Q: What does r2SCAN give for Pb6Se5Te (P-3m1)?
A: The unit cell dimension a is 4.411 angstrom, the cell length c is 21.61 angstrom, the density is 8.053 g cm⁻³, the mean nearest-neighbour (NN) spacing is 3.107 angstrom and the shortest interatomic distance d_min is 3.092 angstrom.

Task: estimate the r2SCAN result for Sn_As (next to 4 In) in ordered In0.75Al0.25As0.5Sb0.5 (Pmm2, #25) (1 out of 8).
Answer: unit cell dimension a 4.416 angstrom, cell length b 4.403 angstrom, cell length c 12.59 angstrom, ⟨dNN⟩ (dopant site, 4-fold coordination) 2.772 angstrom and change in average atomic volume 1.370 %

Task: estimate the r2SCAN result for the Ru-Ni compound Ru2Ni (Cmcm, #63).
Answer: unit cell dimension a 7.911 angstrom, cell length b 4.506 angstrom, cell length c 4.211 angstrom, density 11.54 g cm⁻³, mean nearest-neighbour (NN) spacing 2.551 angstrom and shortest interatomic distance d_min 2.551 angstrom

Task: estimate the r2SCAN result for the Mn-Fe-Co compound Mn2Fe4Co (C2, #5).
Answer: unit cell dimension a 4.659 angstrom, cell length b 17.72 angstrom, cell length c 2.549 angstrom, density 7.391 g cm⁻³, mean nearest-neighbour (NN) spacing 2.517 angstrom and mean nearest-neighbour (NN) distance of cobalt for a coordination number of 12 2.608 angstrom

Q: What does r2SCAN give for Au_B in chalcopyrite CuBSe2 (1 out of 10)?
A: The unit cell dimension a is 5.314 angstrom, the cell length c is 9.900 angstrom, the ⟨dNN⟩ (dopant site, 4-fold coordination) is 2.488 angstrom and the change in average atomic volume is 3.416 %.

Q: What does r2SCAN give for the Pd-Au-Al compound PdAu3Al (C2/m, #12)?
A: The unit cell dimension a is 12.04 angstrom, the cell length b is 2.938 angstrom, the cell length c is 9.367 angstrom, the density is 14.68 g cm⁻³, the mean nearest-neighbour (NN) spacing is 2.629 angstrom and the conventional-cell β is 98.49 degrees.

Task: estimate the PBEsol result for Th2NBiO (I-4m2, #119).
Answer: unit cell dimension a 4.052 angstrom, cell length c 12.84 angstrom, density 11.07 g cm⁻³, mean nearest-neighbour (NN) spacing 2.585 angstrom and shortest interatomic distance d_min 2.356 angstrom

Task: estimate the r2SCAN result for Ag2CuSn (P4/mmm).
Answer: unit cell dimension a 4.032 angstrom and cell length c 4.268 angstrom